First-principles data

amorphous InGaZnO4, O atom (bonded to 1 In and 2 Ga; 2.82 Å from the defect) at an O vacancy holding one H (charge -1; as H on metal; the missing O was bonded to 3 In and 1 Zn; nearest metals In at 2.1 Å, Zn at 2.3 Å, In at 2.5 Å, In at 2.8 Å and Ga at 3.0 Å) by r2SCAN meta-GGA (remark: such values missed their lab check; a learned potential made the glass; it may ionize in a larger cell; metals trap two of the electrons, and in HSE06 such forms are almost never as stable as charge +1; includes a lasting rearrangement of the glass) → quadrupole coupling C_Q of ¹⁷O 4.55 MHz, field-gradient asymmetry η 0.15